formula	case	method	local spin population from Voronoi analysis [electrons]
4H-SiC	complex formed by Si-site B and C-site Cl, 4H polytype, charge -1, spin 1/2, on the hexagonal site of C and the quasi-cubic site of Si, about C1 symmetry, nucleus: Si with 4 C at 1.88 to 1.89 Å, 2.68 Å from the atom with the most spin	PBEsol on HSE06 geometries	0.053